First-principles data

HISS run on B7N4P3 in #8, free-standing 2D crystal, thickness 1 layer finished: calculated smallest valence-to-conduction band gap at the same k-point = 2.593 eV